First-principles data

U3O5F2 (C2/m, no. 12) / r2SCAN / formation energy per atom: -3.7 eV/atom
MgMnTe2 (P4/nmm) / r2SCAN / maximum magnetic moment on an individual atom: 4.11 μ_B / magnetic polarization J: 0.00 T / energy of the lowest non-ferromagnetic order relative to the ferromagnetic state: -443 meV per magnetic atom